Fe2LiO3 (space group No. 2) by r²SCAN+U => splitting between majority- and minority-spin CBMs 0.00 eV
Hf2Ir3Nb3 (space group No. 193) by DFT-r2SCAN => magnetic moment per atom 0.00 μB per atom
NaYNi4B4 (space group C2) by DFT-r2SCAN => mean atomic volume 11.7 A^3/atom
EuLu2Pt2 (space group No. 65) by DFT-r2SCAN => theoretical density 11.71 g/cc, E_compound − E_competing phases 91 meV per atom, E_coh 5.47 eV/atom, density of states at the Fermi energy 0.73 per eV per atom